Simulation summary

crystal  space group  system  theory  nearest-neighbour distance dNN of Pb (neighbour: As), charge 0 [Å]  displacement of Pb from the lattice site in charge state 0 [Å]  nearest-neighbour distance dNN of Pb (neighbour: As), charge -1 [Å]  displacement of Pb from the lattice site in charge state -1 [Å]
InAl3As4  P-43m  Pb on In's site, an ordered alloy  HSE06  2.75  0.01  2.81  0.04